Simulation summary

1. Si(110) with adsorbed H covering the rest of the surface, gain peak (mostly the Ge-H stretch of GeH bonded to Ge and two Si) in the infrared difference spectrum (after less before, reacting groups only, field normal to the surface, 20 cm-1 line width) of the step GeH4(g) → GeH3* + H* (at two bonded surface atoms (bare Ge and bare Ge)), 1.3 nm² cell: r2SCAN+rVV10 (remark: not checked against measurements; the product may have lower forms) infrared intensity gained (per cell, as that of one line of the same height) 11 km/mol
2. α-cristobalite SiO2(101) with 4.9 single silanols per nm², gain peak (mostly the Hf-H stretch of HfH bonded to four O) in the infrared difference spectrum (after less before, reacting groups only, field normal to the surface, 20 cm-1 line width) of the step O-Hf(OMe)3* → O-HfH(OMe)2* + H2C=O (earlier: Hf(OMe)4 monomer binds at O-H and loses OMe as MeOH), 1.6 nm² cell: r2SCAN+rVV10 (remark: not checked against measurements; the product may have lower forms) infrared intensity gained (per cell, as that of one line of the same height) 190 km/mol
3. bare Ru(0001) surface, gain peak (mostly the C-H stretch of CH2 bonded to C and three Ru) in the infrared difference spectrum (after less before, reacting groups only, field normal to the surface, 20 cm-1 line width) of the step ZnEt* → Zn* + Et* (earlier: ZnEt2 dissociates at its bond to Et), 1.0 nm² cell: r2SCAN+rVV10 (remark: not checked against measurements; the product may have lower forms) infrared intensity gained (per cell, as that of one line of the same height) 1.8 km/mol
4. β-Si3N4(10-10) with 4.5 NH2/nm² and 4.5 NH/nm², gain peak (mostly the N-H stretch of weakly hydrogen-bonded NH bonded to two Si; the 2nd highest in wavenumber of 3 such) in the infrared difference spectrum (after less before, reacting groups only, field normal to the surface, 20 cm-1 line width) of the step N-H* + HfCl4 → N-HfCl3* + HCl, 1.3 nm² cell: r2SCAN+rVV10 (remark: not checked against measurements; the product may have lower forms) infrared intensity gained (per cell, as that of one line of the same height) 39 km/mol
5. hydroxylated (001)-oriented monoclinic HfO2 surface with 7.6 × 10¹⁴ bridging OH/cm², gain peak (mostly the O-H stretch of hydrogen-bonded OH bonded to two Hf; the higher in wavenumber of 2 such) in the infrared difference spectrum (after less before, reacting groups only, field normal to the surface, 20 cm-1 line width) of the step O-H* + MoO2Cl2 → O-MoO2Cl* + HCl, 1.1 nm² cell: r2SCAN+rVV10 (remark: not checked against measurements; the product may have lower forms) infrared intensity gained (per cell, as that of one line of the same height) 2.4 km/mol
6. Ge(110) with adsorbed H covering the rest of the surface, gain peak (mostly the Ge-H stretch of GeH bonded to two Ge) in the infrared difference spectrum (after less before, reacting groups only, field normal to the surface, 20 cm-1 line width) of the step GeH3* → GeH* + H2(g) (at two bonded surface atoms (Ge-GeH3 and Ge-H)), 1.4 nm² cell: r2SCAN+rVV10 (remark: not checked against measurements; the product may have lower forms) infrared intensity gained (per cell, as that of one line of the same height) 6.5 km/mol
7. bare Rh(111), gain peak (mostly the C-C stretch of CH bonded to two C and Ru) in the infrared difference spectrum (after less before, reacting groups only, field normal to the surface, 20 cm-1 line width) of the step RuCp2 → Ru(C5H5)* + C5H5*, 1.0 nm² cell: r2SCAN+rVV10 (remark: not checked against measurements; the product may have lower forms) infrared intensity gained (per cell, as that of one line of the same height) 5.2 km/mol
8. amorphous InGaZnO4 with 6.9 OH/nm², gain peak (mostly the bend of OH bonded to Ga and In) in the infrared difference spectrum (after less before, reacting groups only, field normal to the surface, 20 cm-1 line width) of the step O-H* + O-AlCl2* → (O)2AlCl* + HCl (earlier: AlCl3 monomer binds at O-H and loses Cl as HCl), 1.2 nm² cell: r2SCAN+rVV10 (remark: not checked against measurements; one small patch, and a learned potential made the glass; other bonds also changed, which the equation doesn't show; the product may have lower forms) infrared intensity gained (per cell, as that of one line of the same height) 2.6 km/mol